First-principles data

Crystal	Space group	System	Theory	Result
tetragonal Mn4FeS5	#129	-	r2SCAN meta-GGA	formation energy -0.94 eV atom⁻¹
LiPtIn2	Fm-3m	gap: HSE06	r2SCAN, with independent particles	thickness for OD 3 at 193 nm 50 nm; film n at 193 nm 1.51; optical constant k of the film at 193 nm 2.18
Li3CrF6	R3	-	HSE06 hybrid DFT	calculated direct band gap 6.03 eV; D_calc 3.14 g/cm3
Y4Si3	I-43d	-	HSE06 hybrid DFT	formation energy -0.83 eV atom⁻¹